Calculated properties

Q: What does SevenNet-0 (machine-learned potential) give for CrN₃TiV (P3m1, #156) (remark: doubtful: it relaxed to a cell whose proportions differ from the given one's by over 8%)?
A: The volume is 9.0 Å³/atom.

Task: estimate the MS2 result for Ge₆SiSn₅ (P3m1, #156) (under biaxial strain of -2% in the (11-20) plane) (remark: doubtful).
Answer: strain energy 8.456 meV per atom